Simulation summary

| Compound | Case | Method | Remark | ΔE_vac (P+ surface minus P− surface) [eV] |
|---|---|---|---|---|
| free-standing Hf0.5Zr0.5O2 slab (parent phase: polar orthorhombic Pca21, orientation: (101), cation layers: 8) | polar axis c, Hf and Zr in alternate planes, at -1.5% biaxial strain, with 1 × (OH⁻ added on the positive face and H⁺ added on the negative face) per 36 Å² cell | HSE06 on r2SCAN+rVV10 geometries | not checked against measurements; sensitive to the arrangement of H | 0.10 |